First-principles data

Ni6AlB3 (space group Cmc21) / r2SCAN meta-GGA / real relative permittivity (n² − k²) at 633 nm: -0.91 / absorptive part ε_2 of the complex permittivity for 633 nm light: 18
KNa4CuO2Te (space group P4/mmm) / r2SCAN meta-GGA / effective mass of electrons: 0.87 m_e